crystal  system  functional  remark  binding energy to a neighbouring Hf vacancy (positive if they attract) [eV]
La-for-Hf substitution in amorphous Hf41Si11N48  mean over sites  PBEsol on r2SCAN geometries  not checked against measurements; a learned potential made the glass; sites were chosen for an easy hop of the host's atom  0.60